PET-OMat-S (machine-learned potential) run on ReSSe in P-6m2 (remark: doubtful: it includes the strain energy of another functional's geometry) finished: formation energy = -0.16 eV per atom
MACE-MPA-0 (machine-learned potential) run on La4P2Te3 in P-6m2 finished: formation energy = -1.00 eV per atom
PBE run on Au4Al5In3 in P-42m finished: formation energy = -0.32 eV per atom
r2SCAN run on Pb3SnRu2O9 in P4/mmm (remark: doubtful: it includes the strain energy of another functional's geometry) finished: formation energy = -1.24 eV per atom
PBEsol run on GaIn2Sb3 in Cc finished: formation energy = -0.08 eV per atom
r2SCAN run on alpha-cristobalite SiO2 in P41212 finished: formation energy = -3.01 eV per atom; vs experimental value: formation enthalpy -909.5 kJ/mol (α-cristobalite, 298 K)
MACE-MPA-0 (machine-learned potential) run on In3GaAl2N6 in Cm finished: formation energy = -0.50 eV per atom
PBE+D3(BJ) run on Ti4S2Se3Te3 in P3m1 finished: formation energy = -1.03 eV per atom
LDA run on MgCd2BeTe4 in Cm (remark: doubtful: it includes the strain energy of another functional's geometry) finished: formation energy = -0.41 eV per atom
PBE run on L12 Fe3Ga finished: formation energy = -0.13 eV per atom
PBE run on Ca4PNbS8 in C2/m finished: formation energy = -1.26 eV per atom
PBEsol run on Co3SeSn2O in R3m finished: formation energy = -0.43 eV per atom
PBEsol run on Ge5SnN8 in R-3m finished: formation energy = -0.04 eV per atom
TPSS run on TiMoN2 in P-6m2 (remark: doubtful: it includes the strain energy of another functional's geometry) finished: formation energy = -1.01 eV per atom
PBEsol run on Co3Ni2Si10 in Immm finished: formation energy = -0.57 eV per atom
MACE-MPA-0 (machine-learned potential) run on MoPdSi in F-43m finished: formation energy = 0.12 eV per atom
revTPSS run on HfZrSi3Ge in Cm (remark: doubtful: it includes the strain energy of another functional's geometry) finished: formation energy = -0.72 eV per atom
PET-OMat-S+D3(BJ) (machine-learned potential) run on In3V3N8 in P-6 finished: formation energy = -0.24 eV per atom
PBE run on SrBaTi2O6 in P4/mmm (remark: doubtful: it includes the strain energy of another functional's geometry) finished: formation energy = -3.23 eV per atom
SevenNet-0+D3(BJ) (machine-learned potential) run on H12CuGeN2O6 in P-1 (remark: doubtful: it relaxed to a cell whose proportions differ from the given one's by over 8%) finished: formation energy = -0.94 eV per atom
SevenNet-0 (machine-learned potential) run on Na2RbBiI6 in Fm-3m finished: formation energy = -0.89 eV per atom
PBE+D3(BJ) run on bismuth trisulfide, atomically thin sheet finished: formation energy = -0.41 eV per atom
LDA run on Zr2CSi in Pmmn (remark: doubtful: it includes the strain energy of another functional's geometry) finished: formation energy = -0.70 eV per atom
PBE run on Ba2SbPO6 in Fm-3m finished: formation energy = -2.03 eV per atom